{"formula": "Na5Co2S4Br", "sg": "#44", "xc": "LDA", "maximum site-projected spin moment [Bohr magnetons]": 1.767}
{"formula": "alpha-Si3N4", "case": "Ag_Si center (site 1 of 2), 1-in-24 replacement", "xc": "r2SCAN", "net spin magnetisation per cell [Bohr magnetons]": 1, "maximum site-projected spin moment [Bohr magnetons]": 0.266}